| formula | space group | case | method | remark | result |
|---|---|---|---|---|---|
| interstitial oxygen in amorphous indium gallium zinc oxide (In:Ga:Zn = 1:3:2) | - | at a site where it rests at charge 0 as a peroxide ion, with O bonded to Ga at 1.88 Å, Zn at 2.08 Å, and O bonded to Ga at 1.84 Å | DD-PBE0 | a learned potential made the glass; not checked against measurements, and a related check on crystals missed; one site in one model | (2-/0) charge transition level below the CBM 1.79 eV; (2-/0) charge transition level above the VBM 2.18 eV |
| H₃PO₄ attack on a Si(OSiH₃)₂(OH)-OSiH₃ cluster representing SiO₂ with Si–O bond rupture in aqueous medium | - | 1 M etchant plus 3 more explicit water molecules, associative channel, second alternative to the lowest channel identified | ωB97M-V/C-PCM//B3LYP-D4 | this method missed its lab check | Gibbs free energy barrier at 25 °C (largest rise from the reactants or any preceding minimum) 97.5 kJ/mol |
| Pnma Rh2Si(010) with a flat, clean surface | - | 80 Å² surface cell | PBEsol + Boltzmann transport | the same calculation in r2SCAN missed its lab check on pure metals | surface diffuseness 1 − p (0 = fully specular) 0.434; current-direction-averaged slope of film resistivity versus inverse thickness per surface, thick-film limit 9.86 μΩ cm nm; resistivity size-effect coefficient per surface, Δρ × t, thick-film limit, transport along [100] 13.89 μΩ cm nm; resistivity size-effect coefficient per surface, Δρ × t, thick-film limit, transport along [001] 5.85 μΩ cm nm; 1 - p, unrelaxed (0 for a specular surface) 0.467; resistivity size-effect coefficient per surface, Δρ × t, thick-film limit, diffuse limit (p = 0) 22.71 μΩ cm nm |
| gas-phase reaction SiF3(OPh) → SiF3 + OPh | - | - | a collision-limit estimate on ωB97M(2)//PBE0-D3(BJ) | not checked against measurements | common logarithm of an upper bound on the high-pressure-limit rate constant in s⁻¹ at 200 °C -29.9; common logarithm of an upper bound on the high-pressure-limit rate constant in s⁻¹ at 300 °C -21.3; common logarithm of an upper bound on the high-pressure-limit rate constant in s⁻¹ at 400 °C -15.2 |
| β-Si₃N₄ | #176 | carbon replacing nitrogen paired with carbon replacing nitrogen (CN–CN), charge -1, spin 1/2, on the N site with 3 Si at a mean 1.73 Å and the N site with 3 Si at a mean 1.73 Å, about C3h symmetry, nucleus: N with 3 Si at 1.73 to 1.76 Å, 2.94 Å from the atom with the most spin, mean of 6 alike | HSE | this charge is never the stable one | PAW-sphere p spin population of the atom 0.004 electrons |
| Ge | - | interstitial fluorine paired with an aluminum substitutional (Fᵢ–Al_{Ge}), using measured cell parameters, net charge 0 | r²SCAN | such values missed their lab check; one k-point can split like atoms by about 0.3 eV | Ge 2p E_B(defective) − E_B(pristine) in the initial-state picture for an atom 2.6 Å from the defect centre -0.63 eV; initial-state ΔE_B(Ge 2p), defective minus perfect crystal, for a single atom 2.7 Å from the defect centre (lower signed value of 2 site types there) -0.58 eV; initial-state Ge 2p core-level binding energy shift relative to the pristine crystal for an atom 2.7 Å from the defect center (higher value of 2 inequivalent site types at that distance) 0.72 eV; Ge 2p E_B(defective) − E_B(pristine) in the initial-state picture for an atom 2.8 Å from the defect centre -0.57 eV; Ge 2p binding-energy shift from the defect-free crystal in the initial-state approximation (average of 2 atoms 3.8 Å from the defect center) 0.04 eV; initial-state Ge 2p core-level binding energy shift relative to the pristine crystal, averaged over 2 atoms at 3.9 Å from the defect center (lower value of 2 inequivalent site types at that distance) -0.01 eV |
| 4H-SiC | #186 | interstitial phosphorus (Pᵢ), polytype 4H, defect charge +3, excl. free-carrier scattering, directional avg. | r2SCAN + T-matrix and Boltzmann transport | this method missed its lab check on dopants that give free carriers; the defect's scattering is probably a little low | critical defect concentration for a 10% drop in κ_L at 300 K 7.7e+18 cm^-3; critical defect concentration for a 50% drop in κ_L at 300 K 1.7e+20 cm^-3 |
| single Mo adatom on α-cristobalite SiO2(101) with 4.9 Si-CH3 per nm² | - | not reacted with the substrate | GGA-PBEsol | the same calculation in r2SCAN+rVV10 missed its lab check; rests on an intact structure that is metastable against reacting with the surface | E_b = E_slab + E_atom − E_slab+atom 0.12 eV |
| HCl attack on a Si(OSiH₃)₂F-OSiH₃ cluster representing SiO₂ with Si–O bond rupture in aqueous medium | - | associative mechanism, 3 additional explicit waters, preformed etchant complex at 1 mol/L | LC-ωPBE-D3(BJ)/SMD//B3LYP-D4 | this method missed its lab check; in ωB97M-V/SMD it lies below a neighboring minimum, so is no barrier from that side | Gibbs free energy of the first transition state (Si-Cl bond formation) relative to the separated reactants at 25 °C 77.3 kJ/mol |
| monoclinic (P21/c) Hf0.5Zr0.5O2 with Se on 3.12% of the anion sites | - | zero pressure, one Hf₁₆Zr₁₆O₆₂Se₂ SQS | HSE | not checked against measurements | pseudocubic lattice parameter, shortest axis 5.172 Å; intermediate-length cell edge in the pseudocubic setting 5.252 Å; largest pseudocubic lattice parameter 5.276 Å |
| the aqueous equilibrium [Zn(H2O)6]²⁺ + I⁻ ⇌ [ZnI(H2O)5]⁺ + H2O | - | - | ωB97M-V/C-PCM//B3LYP-D4 with no outer waters | the same calculation in ωB97M-V/SMD missed its lab check | log10 K_assoc at T = 25 °C 3.1 |
| freestanding HfO₂ membrane with (001) faces and 8 cation layers, derived from the polar oIII polymorph (Pca2_1) | - | polar direction c, O → 2 F exchanges at a density of 2 per 26 Å² per surface, face signs follow the as-cut polarization | one-shot HSE06 on r2SCAN+rVV10 orbitals and geometries | not checked against measurements; the film left that phase as it relaxed, and what it became depends on the search; rough, as the bare film leaves this phase | substitution energy per O replaced with 2 F, relative to the clean slab, with HF as reactant and H₂O as by-product (negative if exothermic) -2.352 eV |
| amorphous In-Zn oxide (In:Zn = 1:1) | - | O atom (bonded to 2 In and 2 Zn; 2.63 Å from the defect) at an O vacancy holding two H (charge 0; as two H on metals; the missing O was bonded to 4 In; nearest metals In at 2.1 Å, In at 2.2 Å, In at 2.2 Å, In at 2.3 Å and Zn at 3.5 Å) | LAK on r2SCAN geometries | such values missed their lab check; a learned potential made the glass | ¹⁷O NMR quadrupolar coupling parameter C_Q -1.55 MHz |
| amorphous In-Ga-Zn-O (In:Ga:Zn = 2:1:1) | - | O atom (bonded to 1 Ga and 3 Zn at 1.88 to 2.11 Å), quenched sample no. 7, free of defects | r2SCAN with semicore states | such values missed their lab check; a learned potential made the glass | ¹⁷O NMR quadrupolar coupling parameter C_Q 2.82 MHz |
| W | #229 | (6 5 1̄) face, non-reconstructed, misoriented from the (110) plane | r2SCAN+rVV10 on rescaled PBEsol geometries | not checked against measurements | γ_surf 4.06 J/m^2 |
| amorphous In-Ga-Zn-O (In:Ga:Zn = 3:1:2) | - | In atom (bonded to 6 O at 1.99 to 2.54 Å), quenched sample no. 7, free of defects | HSE06 on r2SCAN geometries | such values missed their lab check, which had only other elements; a learned potential made the glass | indium-115 quadrupolar coupling C_Q -455 MHz |